Simulation summary

[rev-vdW-DF2] H₂(ads) → 2 H(ads) on Al-terminated Al₃Ti(110), I precoverage 8.6 nm⁻², surface cell area 1.4 nm² (remark: the layer has a lower arrangement that the search missed; the surface itself rearranges; counts from the reactant's rearranged layer; the top may be too high, as its layer is in a higher form than the reactant's; the search may have missed a lower arrangement of the layer; may include a further rebuilding of the surface; a lower path may have been missed; DFT didn't follow the whole path): length of the breaking H-H bond at the TS = 0.94 Å, ν_imag of the transition state (magnitude, slab frozen) = 602 1/cm, q_Bader(ads) at the TS = -0.63 e, ZPVE correction to the forward barrier height = -0.01 eV